Computed values

TiRh2In (space group Fm-3m), on the lattice of MgRh2In by r2SCAN+SOC -> density of electronic states g(E) within roughly 0.2 eV on either side of the Fermi level 0.852 states/eV per atom, mean Fermi speed 2.662 10⁵ m/s
NbW3CN3 (space group Amm2) by r2SCAN -> room-temperature resistivity 28 uOhm cm
AgCuAl6 (space group Fm-3m) by EAM (force field) -> bulk elastic modulus 106 GPa
In3GaN2As2 (space group Cm) by BEEF-vdW -> volume 21 Å³/atom